compound & symmetry & method & calculated E$_{g}$ [eV] \\
\hline
Cd3 La1 Zr2 & P4/mmm, no. 123 & HSE & 0.00 \\